Computed values

Crystal & Symmetry & Theory & Density of electronic states g(E) within roughly 0.4 eV on either side of the Fermi level [states/eV per atom] \\
\hline
monoclinic Nb3Se10V & Pm, No. 6 & rVV10 & 0.269 \\